Simulation summary

Formula; Symmetry; System; Theory; Result
tetragonal Ti2NiAg; P4/mmm; in the Sc2NiAg lattice; WC; calculated E_g 0.00 eV
rhombohedral HgZn2S3; R3m; -; PBEsol; formation energy per atom -0.58 eV atom⁻¹